Calculated properties

Calculations on interstitial La in LaBiO4 [C2/c] with r2SCAN with HSE06 band edges (remark: further charges may be stable) yield a transition level ε(+/3+) measured down from the CBM of 0.52 eV.

With r2SCAN, we obtain for Au-197 Mossbauer data on rhombohedral Au2Pt7Sr3 [R-3m] an Au quadrupole splitting of -2.90 mm/s, an Au-site Vzz of -27.4 ×10²¹ V/m² and an EFG asymmetry parameter η at the Au site of 0.00.

Calculations on orthorhombic PdF4 [Fdd2] with r2SCAN yield a one-dimensional rms displacement of Pd atoms at 0 K of 0.035 Å and a one-dimensional rms displacement of F atoms at 0 K of 0.064 Å.

Calculations on tetragonal Ag6SiO8S [I41/amd] (absolute temperature 300 K) with r2SCAN yield a Cv-weighted anharmonic phonon linewidth as % of frequency of 3.9.